1. trigonal InSiS3 in P-31m, trigonal, sheet, 2 layers: HSE06+D3 CBM depth below vacuum 4.20 eV
2. cubic Ca6TiO8 in Fm-3m, cubic, substitutional nitrogen impurity at the oxygen site (N_{O}) (5-fold site), 12.5% N: DFT-HSE06 (remark: doubtful: the cells may be in different spin or electronic states, so their differences needn't come from the stated change) lattice parameter a 9.500 Å, average nearest-neighbor distance at the doped site 2.286 Å, ΔV_atom/V_atom 2.083 %